DFT results

[PBEsol] scheelite-type KTcO4 in I41/a, +1.6% biaxial strain in the (001) plane, other dimensions held: lowest optical phonon at the zone centre (negative if imaginary) = 62.73 cm⁻¹, mean electronic relative permittivity = 2.747, long-wavelength refractive index (mean over directions) = 1.657, birefringence (extraordinary less ordinary index) = 0.044
[PBEsol] orthorhombic Lu5N3O3 in Pmm2: lowest optical phonon at the zone centre (negative if imaginary) = 20.91 cm⁻¹
[PET-OMat-S (machine-learned potential)] trigonal CrInO4 in P-3m1: lowest optical phonon at the zone centre (negative if imaginary) = -45.14 cm⁻¹
[PET-OMat-S (machine-learned potential)] orthorhombic HfTa2VO8 in C222: lowest optical phonon at the zone centre (negative if imaginary) = 72.09 cm⁻¹
[PET-OMat-S (machine-learned potential)] rhombohedral Ir3Te2 in R32: lowest optical phonon at the zone centre (negative if imaginary) = 84.47 cm⁻¹
[PET-OMat-S (machine-learned potential)] Hf2InGe in P4/mmm: lowest optical phonon at the zone centre (negative if imaginary) = 52.46 cm⁻¹
[MACE-MPA-0 (machine-learned potential)] rhombohedral Cd3Hg4S3Se4 in R3m: lowest optical phonon at the zone centre (negative if imaginary) = -74.44 cm⁻¹
[PBEsol] Rb2Sb2TeSe3 in P1: lowest optical phonon at the zone centre (negative if imaginary) = 27.56 cm⁻¹
[PBEsol] cubic VMnFe4 in F-43m (remark: doubtful): lowest optical phonon at the zone centre (negative if imaginary) = 155.1 cm⁻¹
[r2SCAN] cubic ytterbium dodecaboride in Fm-3m, in the PuB12 lattice: lowest optical phonon at the zone centre (negative if imaginary) = 53.52 cm⁻¹
[MACE-MPA-0 (machine-learned potential)] tetragonal BaNdV2O5 in P4/mmm: lowest optical phonon at the zone centre (negative if imaginary) = 60.39 cm⁻¹
[PBEsol] tetragonal CaTa7O9 in P4/mmm: lowest optical phonon at the zone centre (negative if imaginary) = -124.3 cm⁻¹
[r2SCAN+D3(BJ)] trigonal Ti3Se2Te4 in P-3m1: lowest optical phonon at the zone centre (negative if imaginary) = 22.69 cm⁻¹
[PET-MAD-S 1.6 (machine-learned potential)] Pb3CdS4 in Pmn21: lowest optical phonon at the zone centre (negative if imaginary) = 32.99 cm⁻¹
[PET-OMAD-S (machine-learned potential)] trigonal NbMoCdC in P-3m1: lowest optical phonon at the zone centre (negative if imaginary) = 51.56 cm⁻¹
[PBEsol] orthorhombic CoAu4Cu3 in Pmmm: lowest optical phonon at the zone centre (negative if imaginary) = -32.13 cm⁻¹
[PET-OMAD-S (machine-learned potential)] tetragonal Zr2Pd2InBi in I-42d: lowest optical phonon at the zone centre (negative if imaginary) = 78.92 cm⁻¹
[MACE-MPA-0 (machine-learned potential)] trigonal CoNi3PtGe in P3m1: lowest optical phonon at the zone centre (negative if imaginary) = 32.03 cm⁻¹
[r2SCAN] tetragonal RbMgAgTe2 in I-4m2: lowest optical phonon at the zone centre (negative if imaginary) = 44.17 cm⁻¹
[PET-OMAD-S (machine-learned potential)] hexagonal LaPdAl in P-6m2 (remark: doubtful: it relaxed to a cell whose proportions differ from the given one's by over 8%): lowest optical phonon at the zone centre (negative if imaginary) = 86.74 cm⁻¹
[PBEsol] rhombohedral SrOsF6 in R-3m: lowest optical phonon at the zone centre (negative if imaginary) = -45.10 cm⁻¹
[PET-OMAD-S (machine-learned potential)] Cs3NaTe4 in Immm: lowest optical phonon at the zone centre (negative if imaginary) = -35.54 cm⁻¹
[PET-OMat-S (machine-learned potential)] orthorhombic Ta2Mo5Co in Pmmm: lowest optical phonon at the zone centre (negative if imaginary) = 91.12 cm⁻¹
[r2SCAN] fluorite americium dioxide, (001) plane strained biaxially by +1.5%: lowest optical phonon at the zone centre (negative if imaginary) = 327.0 cm⁻¹
[PET-OMAD-S (machine-learned potential)] monoclinic PbCdSn2Te4 in P2/m: lowest optical phonon at the zone centre (negative if imaginary) = 23.58 cm⁻¹
[PBEsol] monoclinic Ba2Cu2HfS5 in C2/m: lowest optical phonon at the zone centre (negative if imaginary) = 52.66 cm⁻¹
[PET-MAD-S 1.6 (machine-learned potential)] trigonal Mg2BeCd3Te6 in P3m1: lowest optical phonon at the zone centre (negative if imaginary) = 17.41 cm⁻¹
[SOGGA11] tetragonal magnesium boron nitride in P4/mmm, +1.5% biaxial strain parallel to (100), zero out-of-plane strain: lowest optical phonon at the zone centre (negative if imaginary) = 141.2 cm⁻¹
[PET-MAD-S 1.6 (machine-learned potential)] tetragonal Nb8V in I4/mmm: lowest optical phonon at the zone centre (negative if imaginary) = 91.65 cm⁻¹
[r2SCAN+D3(BJ)] triclinic C10H12Br2CuN4O2 in P-1, at 2 GPa: lowest optical phonon at the zone centre (negative if imaginary) = 46.41 cm⁻¹
[MACE-MPA-0 (machine-learned potential)] orthorhombic MnCo2Cu4Pt in Fmm2: lowest optical phonon at the zone centre (negative if imaginary) = 32.10 cm⁻¹
[SevenNet-l3i5 (machine-learned potential)] tetragonal CrPt6Tl in P4/mmm: lowest optical phonon at the zone centre (negative if imaginary) = 55.58 cm⁻¹